First-principles data

tetragonal HfNiSi2 (P4/nmm) by HSE06 => V/N 14.8 Å³/atom
cubic TiTaNb2 (F-43m), at the lattice parameters of TiTaW2 by r²SCAN => ⟨dNN⟩ 2.770 Å, average distance from the Nb site to its 8 nearest neighbors 2.770 Å
VPbO2 (R-3m), -1% uniaxial strain along [11-20] by GGA-PBEsol => total magnetic moment per atom 0.45 μB/atom
rhombohedral CuSnSbTe (R3m) by r²SCAN => V/N 30.1 Å³/atom
monoclinic Pt3TeSSe4 (Cm) by LDA (remark: doubtful: it includes the strain energy of another functional's geometry) => enthalpy of mixing ΔH_mix from the Cm end members Pt3S2Se4 and Pt3Te2Se4 11.82 meV/atom
rhombohedral Ga3AlN4 (R3m), [11-20] axis strained uniaxially by -1.6% by r²SCAN => minimum optical phonon frequency ω_min at the Γ point (imaginary modes negative) 105.5 1/cm
hexagonal SrPd2Al3 (P6/mmm) by GGA-PBEsol => density of electronic states g(E) within roughly 0.2 eV on either side of the Fermi level 0.605 states/eV per atom, G_VRH 47.14 GPa, Young's modulus E in the Hill approximation 121.6 GPa, elastic stiffness coefficient c11 143.8 GPa, elastic stiffness coefficient c12 49.63 GPa, elastic stiffness coefficient c13 77.70 GPa
tetragonal Ba2HFI2 (P-4m2) by HSE06 (remark: doubtful) => hole effective mass mh* harmonically averaged over directions 1.532 m_e
trigonal SnGe7C4 (P3m1) by PET-MAD-S 1.6 (machine-learned potential) (remark: without LO-TO splitting) => maximum zone-center phonon frequency (no LO-TO splitting) 706 1/cm
rhombohedral double perovskite Ba2BiTaO6, -1% biaxial strain parallel to (10-10) by r²SCAN => unit cell dimension c 14.57 Å, crystal density 8.083 g/cm3, ⟨dNN⟩ 2.170 Å, distance from oxygen to the closest atom in its first coordination shell 1.990 Å, first-shell O bond distance (max.) 1.995 Å, out-of-plane strain ε⊥ for the (10-10) orientation 1.048 %
tetragonal SrCa2Si (P4/mmm) by HSE12s (remark: doubtful) => density of electronic states g(E) within roughly 0.2 eV on either side of the Fermi level 0.738 states/eV per atom
trigonal YAlAs2 (P3m1) by MACE-MPA-0 (machine-learned potential) (remark: doubtful: the cell is unstable against strain in DFT) => elastic stiffness coefficient c44 3.72 GPa, Poisson's ratio from the Hill-averaged bulk and shear moduli 0.406